Calculated properties

r²SCAN+rVV10 run on TlAg2RuCl8 [P2/m] finished: electron mass (at 11° from [101]) = 6.8 m_e, electron mass (at 8° from [10−1]) = 27 m_e
r²SCAN+rVV10 run on ordered Hg0.75Cd0.25S [I-42m] finished: electron mass (in the ab plane) = 0.042 m_e, electron mass (along c) = 0.042 m_e